Within CCSD(T)//ωB97X-D3(BJ), the gas-phase DI channel e⁻ + TiCl3I → 2e⁻ + TiCl2I⁺ + Cl (remark: not checked against measurements; some of this molecule's thresholds have a large triples correction) is found to have a thermochemical threshold energy at 0 K of 12.52 eV.